First-principles data

C10H8N2S2 (P2_1/c, No. 14)
functional: rVV10
lattice constant a: 8.140 Å
lattice constant b: 6.459 Å
lattice constant c: 9.574 Å
density: 1.580 g/cm³
mean distance to the nearest neighbour: 1.247 Å
β of the conventional cell: 113.1 °